Simulation summary

formula, symmetry, case, functional, remark, result
Cs3NaMo2O8, P-3m1, "(0001) surface, ending in half a plane of Cs over O, from the bulk band edges", HSE06, -, valence band maximum below the vacuum level 7.45 eV
Si2Se3S, Cm, "Se vacancy, site 2a at 0.12 0 0.35, in the growth that favours it most", r2SCAN+rVV10 with HSE06 band edges, -, formation energy at the VBM for charge state 0 1.49 eV; formation energy at the VBM for charge state -1 4.21 eV; formation energy at the VBM for charge state -2 7.61 eV
magnesium zinc sulfide MgZn3S4, #215, "(210)-oriented surface, outermost layer Mg (out of MgZn), subsurface a half-occupied layer of S, a half-occupied layer of Zn and 2 S, from the bulk band edges", r2SCAN, -, electron affinity 3.43 eV
Hf3O3N2, #8, Hf_i, r2SCAN with HSE06 band edges, -, emission bandwidth at room temperature for hole capture by a center of charge +3 0.56 eV
strontium calcium copper arsenide SrCaCu2As2, #164, "(10-11)-oriented surface, outermost layer a half-occupied layer of Ca, subsurface Cu", r2SCAN, -, mean tensile surface stress (τ11 + τ22)/2 -0.1 N/m
anorpiment (As2S3), -, "F_S, Wyckoff position 2i (0.31, 0.78, 0.62), at the chemical potential limit that most favours the defect", r2SCAN+rVV10 with HSE06 band edges, -, formation energy at the VBM for charge state +1 0.28 eV; formation energy at the VBM for charge state 0 1.21 eV; formation energy at the VBM for charge state -1 2.43 eV
Rb2SrThS4, P2/m, "Sr on Rb's site, site 1e at 0.5 0.5 0, in the growth that favours it most", r2SCAN+rVV10 with HSE06 band edges, further charges may be stable, formation energy at the VBM for charge state +1 -2.57 eV; formation energy at the VBM for charge state 0 0.37 eV
Ba4SeS3, Cmmm, "Ba vacancy, site 4j at 0 0.25 0.5, in the growth that favours it most", r2SCAN+rVV10 with HSE06 band edges, further charges may be stable, energy of defect formation with the Fermi level at the gap centre 1.51 eV
Cu2MgSiSe2S2, #42, "V_Se, at the chemical potential limit most favorable to the defect", r2SCAN with HSE06 band edges, -, formation energy at the VBM for charge state +2 1.50 eV; formation energy at the VBM for charge state +1 2.21 eV; formation energy at the VBM for charge state 0 2.25 eV
CaBPO5, #152, "(01-12)-oriented surface, outermost layer BO2, subsurface O, from the bulk band edges", HSE06, -, electron affinity 1.87 eV
2H-MoS2, -, Au_i, DD-RSH-CAM, -, ZPL energy for hole capture by the 0 charge state 1.25 eV; relaxation energy for hole capture in charge state 0 0.21 eV; PL band maximum ħω_max for radiative capture of a VBM hole in charge state 0 1.05 eV; emission bandwidth at room temperature for hole capture by a center of charge 0 0.25 eV
CaZnOS, #186, "Eu_Ca, at the chemical potential limit most favorable to the defect", r2SCAN with HSE06 band edges, -, formation energy at the VBM for charge state +1 -1.91 eV; formation energy at the VBM for charge state 0 0.03 eV
ferroelectric orthorhombic HfO2, -, H_i, HSE06, -, transition level (+/-) above Ev 4.02 eV; transition level (+/-) below Ec 2.07 eV
MnIr0.5Pd0.5, P4/mmm, random alloy, r2SCAN, -, ⟨dNN(Mn–Ir)⟩ 2.68 Å; ⟨dNN(Mn–Pd)⟩ 2.69 Å; average Ir–Ir nearest-neighbor distance 2.75 Å; ⟨dNN(Ir–Pd)⟩ 2.81 Å; average Pd–Pd nearest-neighbor distance 2.80 Å
yttrium magnesium germanide Y2MgGe2, #127, -, r2SCAN, -, formation energy per atom -0.88 eV atom⁻¹
Ag2CdSiTeSe3, Cm, "F on Se's site, site 2a at 0.85 0 0.7", DD-RSH-CAM, -, donor level (+/0) above Ev 1.50 eV; donor ionization energy (+/0) 0.02 eV
delafossite AgScO2, -, "(11-20)-oriented surface, outermost layer AgScO2, subsurface AgScO2, from the bulk band edges", HSE06, -, valence band maximum below the vacuum level 5.51 eV
2H-GaAs, -, V_Ga, r2SCAN with HSE06 band edges, further charges may be stable, triple acceptor level (2-/3-) above Ev 0.64 eV; triple acceptor level (2-/3-) below Ec 0.71 eV
Sb2S3, C2/m, "interstitial S, in the growth that favours it most", r2SCAN+rVV10 with HSE06 band edges, further charges may be stable, formation energy at the VBM for charge state +2 0.31 eV; formation energy at the VBM for charge state 0 1.47 eV; formation energy at the VBM for charge state -2 2.92 eV
scheelite-type YVO4, -, native vanadium interstitial, r2SCAN with HSE06 band edges, -, double donor level (2+/+) above Ev 2.68 eV; double donor level (2+/+) below Ec 1.72 eV; donor level (+/0) above Ev 3.09 eV; donor ionization energy (+/0) 1.31 eV; acceptor ionization energy (0/-) 3.72 eV; acceptor level (0/-) below Ec 0.68 eV
ZrGeO4, I41/amd, "(100) surface, ending in O over ZrGeO2, from the bulk band edges", HSE06, -, valence band maximum below the vacuum level 8.95 eV
Mg3V2Al18 intermetallic, #227, "(111)-oriented surface, outermost layer Mg, subsurface 3 Al and, on the other side, outermost layer 3 Al, subsurface 3 Al and 6 Al", r2SCAN, -, average surface energy 1.10 J/m^2; isotropic part of the mean tensile surface stress 2.2 N/m
Ba2InGa4Al3 intermetallic, #115, "(001)-oriented surface, outermost layer Al, subsurface 2 Ga", r2SCAN, -, WF 3.90 eV
CaCu5-type YFe5, P6/mmm, "(10-11) surface, ending in half a plane of Fe over Fe and YFe2", r2SCAN, -, m_loc of the uppermost Fe sites 2.96 Bohr magnetons; m_loc of the uppermost Y sites 0.34 Bohr magnetons